First-principles data

[DFT (PBE)] ZrCoBi (F-43m), neutral Bi-on-Zr antisite, 48-atom cell, from the pure elements: E_f = 3.0 eV
[DFT (PBEsol)] Hf2TiN3 (I4/mmm), neutral N vacancy (next to 5 Hf and 1 Ti), 30-atom cell, from the pure elements: E_f = 3.7 eV
[PET-OMat-S (machine-learned potential)] MgAl2S4 (Fd-3m), neutral Al-on-Mg antisite, 28-atom cell, from the pure elements: E_f = 1.5 eV
[DFT (PBEsol)] Cu3PS4 (#31), point defect H_i^0, 32-atom cell, from the pure elements: E_f = 1.4 eV
[DFT-LDA] Ga2Al3As4Sb (Cm), neutral As vacancy (site 2 of 4), 30-atom cell, from the pure elements (remark: doubtful: it includes the strain energy of another functional's geometry): E_f = 4.2 eV
[DFT (PBEsol)] MnTi2Ca2O8 (#12), point defect H_i^0, 26-atom cell, from the pure elements: E_f = 0.4 eV
[DFT (PBEsol)] AgAlO2 (P63/mmc), neutral Ag vacancy, 32-atom cell, from the pure elements: E_f = 1.4 eV
[MACE-MPA-0 (machine-learned potential)] GeSi4C (#156), point defect Vac_Si^0 (site 4 of 4), 24-atom cell, from the pure elements: E_f = 0.8 eV